Within r²SCAN, Ni₆AuZn₅ (P2/m) is found to have a closest Ni–Zn contact distance of 2.45 Å and a closest Ni–Au contact distance of 2.56 Å. BaZnGa₂ (R-3m) was studied in r²SCAN, where its closest Zn–Ga contact distance equals 2.62 Å and its closest Ba–Ga contact distance equals 3.42 Å.